Calculated properties

hydroxylated monoclinic HfO2(-111), with 2.3 terminal OH and 2.3 bridging OH per nm², surface Hf atom (bonded to 6 O, and to Cl of the adsorbate; 1.6 Å below the adsorbate-free surface's top heavy atom) beside intact adsorbed MoO2Cl2, coverage 0.76 per nm² by HSE06 ΔSCF on r²SCAN+rVV10 geometries (remark: its lab check passed, but had no case like this; its calibration, in a metal, may not carry over; less sure for a transition metal in a compound) -> Hf 4f7/2 XPS peak position on a binding-energy scale zeroed at the adsorbate-free surface's vacuum level and calibrated with one measured line 21.50 eV